Computed values

crystal & symmetry & functional & bulk modulus [GPa] \\
\hline
Zr4AuSnC2 & P-6m2 & MACE-MPA-0 (machine-learned potential) & 148 \\